Simulation summary

hexagonal Ti3Cr2Ge3 (space group P63/mcm, No. 193) was studied in r²SCAN, where its highest spin moment in any atom-centred sphere equals 2.58 Bohr magnetons, its average spin splitting in the highest 1 eV of occupied states equals 0.072 eV, its mean spin-splitting energy over the first 1 eV of the unoccupied bands equals 0.039 eV, its maximum current spin polarization equals 0.0 % and its stabilization energy of the best altermagnetic state over the best competing magnetic state equals 36 meV per magnetic atom. monoclinic AgPdSn2F11 (space group C2/m, No. 12) was studied in r²SCAN, where its highest spin moment in any atom-centred sphere equals 1.45 Bohr magnetons. Within r2SCAN+rVV10, orthorhombic RbFe2Se3 (space group Cmcm, No. 63) is found to have a highest spin moment in any atom-centred sphere of 3.18 Bohr magnetons and a stabilization energy of the best altermagnetic state over the best competing magnetic state of -4.4 meV per magnetic atom. Zr2CoPdCu2In2 (space group P-4m2) was studied in r²SCAN, where its highest spin moment in any atom-centred sphere equals 1.66 Bohr magnetons. Cr5Mn4 (space group I4/mmm) was studied in r²SCAN, where its highest spin moment in any atom-centred sphere equals 3.66 Bohr magnetons. Within r²SCAN, Ti2Fe2CoPtAl2 (space group P-4m2) is found to have a highest spin moment in any atom-centred sphere of 1.59 Bohr magnetons. cubic V6PdAl (space group Pm-3, No. 200) was studied in r²SCAN, where its highest spin moment in any atom-centred sphere equals 0.74 Bohr magnetons. Within r²SCAN, tetragonal BaFeZnGa2 (space group P4/mmm, No. 123) is found to have a highest spin moment in any atom-centred sphere of 2.06 Bohr magnetons.